DFT results

* α-AlF3(01-12) with one extra AlF3 formula unit, reaction Al(N2H4)* + N2H4(g) → Al(N2H4)2* at the added Al atom (originally bonded to 5 F), A = 1.92 nm² per surface cell: HSE06-D3(BJ)//r²SCAN+rVV10 (remark: not checked against measurements; a state may be metastable) reaction energy of the ligand's uptake -1.91 eV
* GaF3 (01-12) facet at its site of sixfold coordination, reaction Ga* + F* + Ga(NMe2)3(g) → Ga(NMe2)* + GaF(NMe2)2(g) at a top Ga atom (originally bonded to 6 F), A = 2.01 nm² per surface cell: rev-vdW-DF2//r²SCAN+rVV10 (remark: not checked against measurements; a state may be metastable) reaction energy of the ligand's uptake -0.54 eV
* amorphous ZrF4, reaction ZrBr* + F* + SiBr4(g) → ZrBr2* + SiFBr3(g) at a top Zr atom (originally bonded to 6 F), 1.39 nm² cell: RPBE//r²SCAN+rVV10 (remark: not checked against measurements; one site of one small amorphous model) reaction energy of the ligand's uptake 0.28 eV
* F-covered monoclinic HfO2(-111), 18.3 F atoms/nm², reaction Hf(CH3COO)2* + F* + CH3COOH(g) → Hf(CH3COO)3* + HF(g) at a top Hf atom (originally bonded to 6 F; already out on the surface, 6.3 Å from its lattice site), with surface reconstruction, 1.31 nm² surface cell: RPBE//r²SCAN+rVV10 (remark: not checked against measurements; includes a rearrangement of the surface; the last uptake includes an O atom's return to its site; the surface has many rebuilt forms, and lower ones may exist; the surface is metastable, as it has a lower form) reaction energy of the ligand's uptake 0.30 eV